Computed values

Calculations on UNa2F8 in I4/mmm (+2.4% biaxial strain in the (001) plane) with DFT-HSE06 yield a theoretical min. direct gap of 4.887 eV, a directional harmonic mean hole mass ⟨1/mh*⟩⁻¹ of 4.652 m₀, a strain energy Es of 1.809 meV atom⁻¹ and a mean biaxial stress (tension positive) of 0.746 GPa. Calculations on Al2InSc3N6 in Amm2 (on the lattice of Sc3InGa2N6) with DFT-HSE06 yield a theoretical min. direct gap of 1.914 eV. Calculations on Zn3Cd2Se3Te2 in R3m with DFT-HSE06 yield a theoretical min. direct gap of 0.859 eV. Calculations on an atomically thin sheet of Sn2GeSe6 (-0.5% biaxial strain in its plane) with PBEsol+D3(BJ) yield a theoretical min. direct gap of 0.284 eV. Calculations on an atomically thin sheet of ScGeBiTe4 (+1.5% biaxial strain in its plane) with DFT (LDA) yield a theoretical min. direct gap of 0.841 eV. Calculations on Na2CsPSe4 in I-42m with DFT-HSE06 yield a theoretical min. direct gap of 2.913 eV and a directional harmonic mean hole mass ⟨1/mh*⟩⁻¹ of 2.013 m₀. With HSE06+D3(BJ), we obtain for C22H19NOSe in P1 a theoretical min. direct gap of 3.138 eV. Calculations on C6H4F8N2O6 in P-1 (+1.6% biaxial strain in the (100) plane, other dimensions held) with GW (G0W0@HSE06) yield a theoretical min. direct gap of 9.825 eV. Calculations on BiGaCd2O6 in R3 with DFT-r2SCAN yield a theoretical min. direct gap of 0.437 eV. Calculations on Bi2CaO6 in P-31m (+1% biaxial strain in the (10-10) plane) with DFT-HSE06 (remark: doubtful: two programs disagree under PBEsol) yield a theoretical min. direct gap of 3.012 eV. With HISS, we obtain for C34H44 in P-1 (at 1.5 GPa) a theoretical min. direct gap of 2.249 eV and a directional harmonic mean hole mass ⟨1/mh*⟩⁻¹ of 5.297 m₀. With DFT-r2SCAN, we obtain for In2MgSiSe6 in R-3 a theoretical min. direct gap of 0.664 eV. With optB88-vdW, we obtain for CaCd3O4 in Cmmm a theoretical min. direct gap of 0.225 eV. Calculations on Mg2NaAlSe4 in I-42m (on the lattice of Mg2AgAlSe4) with PBE0 yield a theoretical min. direct gap of 4.510 eV. With DFT-HSE06, we obtain for Hg3MgS2Se2 in R3m (on the lattice of MgPb3S2Se2) a theoretical min. direct gap of 0.649 eV. With evGW0@r²SCAN, we obtain for Ba2PH in P4/nmm a theoretical min. direct gap of 1.443 eV. Calculations on C14H14Cl2N2O4Pt in C2/c (at 3 GPa) with DD-r²SCANH yield a theoretical min. direct gap of 4.778 eV. Calculations on W2ZrS8 in P-3m1 with HSEsol yield a theoretical min. direct gap of 1.206 eV. Calculations on MgBe2BaB2O6F2 in P-3 with DFT-PBEsol yield a theoretical min. direct gap of 6.329 eV. With PBE0, we obtain for ZrSrTeO6 in P312 a theoretical min. direct gap of 5.452 eV. Calculations on boron monoselenide in R-3m (at 2 GPa) with HSE06+D3 yield a theoretical min. direct gap of 3.925 eV and a directional harmonic mean hole mass ⟨1/mh*⟩⁻¹ of 0.476 m₀. Calculations on ScAl3N4 in P-43m with DFT-PBEsol yield a theoretical min. direct gap of 3.610 eV. Calculations on Ti3Sr4O10 in I4/mmm (at 12 GPa) with DFT-r2SCAN yield a theoretical min. direct gap of 2.699 eV. Calculations on NbTl2CsSe4 in I-42m (on the lattice of CsTl2NbS4) with DFT-HSE06 yield a theoretical min. direct gap of 2.713 eV. Calculations on ScTlO2 in Ima2 with WC yield a theoretical min. direct gap of 2.835 eV. With MS2, we obtain for NbSBr2 in C2 a theoretical min. direct gap of 1.163 eV. With PBEsol0, we obtain for SnHfS4 in P2/m a theoretical min. direct gap of 2.221 eV. When La2O3 (C-form, Ia-3) is measured, the optical gap is 5.6 eV (film, onset of strong absorption, UV absorption edge). With DFT-HSE06, we obtain for lanthanum oxide in Pnma (-1% biaxial strain in the (100) plane) a theoretical min. direct gap of 4.074 eV. With GW (G0W0@PBEsol), we obtain for HgLi2SiSSe3 in Cm a theoretical min. direct gap of 2.567 eV. Calculations on BiCaBaBr in R-3m (-4.5% uniaxial strain along [1-100], other dimensions held) with DFT-HSE06 yield a theoretical min. direct gap of 2.503 eV. Calculations on Bi3SbS2Te4 in R3m (-3.6% biaxial strain in the (0001) plane) with TPSSh yield a theoretical min. direct gap of 1.319 eV. With SCAN, we obtain for SnPt3S4Se4 in P3m1 (remark: doubtful: the gap is so narrow that the bands may be crossed or inverted) a theoretical min. direct gap of 1.006 eV.